With PET-MAD-S 1.6 (machine-learned potential), we obtain for AlTa2Zn (Amm2, orthorhombic) (+3% biaxial strain in the (001) plane, other dimensions held) an energy relative to the unstrained cell of 32.97 meV/atom and a mean in-plane stress, positive in tension of 10.26 GPa. Calculations on H2S3SeY2 (Pm, monoclinic) (+1.5% uniaxial strain along [010]) with PET-OMat-S+D3(BJ) (machine-learned potential) yield an energy relative to the unstrained cell of 1.060 meV/atom and a uniaxial stress, positive in tension of 1.053 GPa. Calculations on Al2As3Ga4P3 (P-4m2, tetragonal) (+4.5% uniaxial strain along [100], other dimensions held) with r²SCAN yield an energy relative to the unstrained cell of 19.90 meV/atom and a uniaxial stress, positive in tension of 6.302 GPa. With r²SCAN, we obtain for rock-salt PbSe (Fm-3m, cubic) (+2.4% biaxial strain in the (110) plane, other dimensions held) an energy relative to the unstrained cell of 12.04 meV/atom and a mean in-plane stress, positive in tension of 2.581 GPa. Calculations on hexagonal LiO (P63/mmc, hexagonal) (+4.5% shear strain between [0001] and [11-20]) with r²SCAN yield an energy relative to the unstrained cell of 2.090 meV/atom and a shear stress of 1.869 GPa. Calculations on C3GeSi4 (P-43m, cubic) (-1.5% biaxial strain in the (001) plane) with PBEsol+D3(BJ) yield an energy relative to the unstrained cell of 5.693 meV/atom and a mean in-plane stress, positive in tension of -4.620 GPa. With r²SCAN, we obtain for Cl5F3Pd2 (Cm, monoclinic) (-3.6% biaxial strain in the (001) plane) an energy relative to the unstrained cell of 12.44 meV/atom and a mean in-plane stress, positive in tension of -2.985 GPa. With WC, we obtain for Cs2I4Se (I4/mmm, tetragonal) (-2.4% biaxial strain in the (001) plane) an energy relative to the unstrained cell of 2.681 meV/atom and a mean in-plane stress, positive in tension of -0.356 GPa. With r2SCAN+rVV10, we obtain for Br8CaSr3 (I4/mmm, tetragonal) (+1.5% uniaxial strain along [001]) an energy relative to the unstrained cell of 1.446 meV/atom and a uniaxial stress, positive in tension of 0.946 GPa. With r²SCAN, we obtain for CdHgSe3Zn (Cc, monoclinic) (+1% uniaxial strain along [010]) an energy relative to the unstrained cell of 0.434 meV/atom and a uniaxial stress, positive in tension of 0.520 GPa. With GGA-PBEsol, we obtain for AsB2Sb (R3m, rhombohedral) (+1.5% uniaxial strain along [1-100]) an energy relative to the unstrained cell of 2.589 meV/atom and a uniaxial stress, positive in tension of 3.516 GPa. Calculations on half-Heusler TiPtGe (F-43m) (+3% biaxial strain in the (110) plane) with GGA-PBEsol yield an energy relative to the unstrained cell of 24.80 meV/atom and a mean in-plane stress, positive in tension of 7.296 GPa. Calculations on Ag2NiO4Pd (P2/m, monoclinic) (+2% biaxial strain in the (001) plane, other dimensions held) with GGA-PBEsol yield an energy relative to the unstrained cell of 9.368 meV/atom and a mean in-plane stress, positive in tension of 5.811 GPa. Calculations on SeZn (+0.75% uniaxial strain along [110]) with r²SCAN yield an energy relative to the unstrained cell of 0.324 meV/atom and a uniaxial stress, positive in tension of 0.607 GPa. With GFN1-xTB (tight binding), we obtain for 2H-WSe2 (P63/mmc) (+6.75% shear strain between [1-100] and [11-20]) an energy relative to the unstrained cell of 21.24 meV/atom and a shear stress of 5.324 GPa. With PET-OMat-S (machine-learned potential), we obtain for rutile O2Sn (+3.6% biaxial strain in the (110) plane) an energy relative to the unstrained cell of 42.03 meV/atom and a mean in-plane stress, positive in tension of 13.68 GPa. With LAK, we obtain for Ag (-1.5% biaxial strain in the (111) plane) (remark: doubtful) an energy relative to the unstrained cell of 3.985 meV/atom. Calculations on hexagonal La2O3 (P-3m1) (+1.8% shear strain between [1-100] and [0001]) with r²SCAN yield an energy relative to the unstrained cell of 1.069 meV/atom and a shear stress of 1.161 GPa. With r²SCAN, we obtain for Al2GeMgN4 (I-42m, tetragonal) (+1.5% biaxial strain in the (100) plane) an energy relative to the unstrained cell of 3.883 meV/atom and a mean in-plane stress, positive in tension of 3.828 GPa. Calculations on AcCsSeTe (R3m, rhombohedral) (+1% uniaxial strain along [11-20]) with r2SCAN+D4 yield an energy relative to the unstrained cell of 0.505 meV/atom and a uniaxial stress, positive in tension of 0.383 GPa. With SevenNet-l3i5 (machine-learned potential), we obtain for Cl2CuK (R-3m, rhombohedral) (+2% biaxial strain in the (0001) plane) an energy relative to the unstrained cell of 0.645 meV/atom and a mean in-plane stress, positive in tension of 0.135 GPa. With Stillinger-Weber (force field), we obtain for wurtzite CdSe (-1% biaxial strain in the (10-10) plane) an energy relative to the unstrained cell of 1.894 meV/atom and a mean in-plane stress, positive in tension of -1.109 GPa. With GFN1-xTB (tight binding), we obtain for anatase O2Ti (+3% shear strain between [001] and [100]) an energy relative to the unstrained cell of 1.159 meV/atom and a shear stress of 1.298 GPa. With r²SCAN, we obtain for Ca2SSe (R-3m) (+1.5% uniaxial strain along [0001], other dimensions held) an energy relative to the unstrained cell of 1.550 meV/atom and a uniaxial stress, positive in tension of 1.470 GPa. Calculations on AsIn4Sb3 (Pmm2, orthorhombic) (+2% biaxial strain in the (001) plane) with GGA-PBEsol yield an energy relative to the unstrained cell of 4.389 meV/atom and a mean in-plane stress, positive in tension of 1.070 GPa. With MACE-MPA-0 (machine-learned potential), we obtain for SnGeSTe (R3m) (+1.6% biaxial strain in the (0001) plane) an energy relative to the unstrained cell of 2.462 meV/atom and a mean in-plane stress, positive in tension of 0.884 GPa. Calculations on AuBiCa2 (Fm-3m, cubic) (-2.25% biaxial strain in the (001) plane, other dimensions held) with revTPSS yield an energy relative to the unstrained cell of 10.64 meV/atom and a mean in-plane stress, positive in tension of -2.846 GPa. Calculations on 6H-SiC (P63mc) (+0.8% biaxial strain in the (0001) plane) with GFN1-xTB (tight binding) yield an energy relative to the unstrained cell of 2.188 meV/atom and a mean in-plane stress, positive in tension of 3.833 GPa. Calculations on CeFeGe3 (I4mm, tetragonal) (+1% uniaxial strain along [001]) with GGA-PBEsol yield an energy relative to the unstrained cell of 0.675 meV/atom and a uniaxial stress, positive in tension of 1.396 GPa. With PET-OMat-S+D3(BJ) (machine-learned potential), we obtain for Mg4SeTe3 (I-42m, tetragonal) (+0.8% biaxial strain in the (001) plane) an energy relative to the unstrained cell of 0.345 meV/atom and a mean in-plane stress, positive in tension of 0.218 GPa. With rev-vdW-DF2, we obtain for BaCu2GeSe4 (I222, orthorhombic) (+1.5% biaxial strain in the (001) plane) an energy relative to the unstrained cell of 2.403 meV/atom and a mean in-plane stress, positive in tension of 0.963 GPa. Calculations on As4Hg2SiSn (I-4, tetragonal) (+1% biaxial strain in the (001) plane) with Hartree-Fock+SOC yield an energy relative to the unstrained cell of 1.573 meV/atom and a mean in-plane stress, positive in tension of 0.968 GPa.